Computed values

compound, space group, theory, result
Ga3 Nb5, I4/mcm, r2SCAN, "ε″ (interband, 3 eV) 18; ε″ (interband, 5 eV) 9.0"
H1 In1 O5 S1, C2/c, HSE06, theoretical minimum direct band gap 5.38 eV; theoretical band gap with SOC 5.38 eV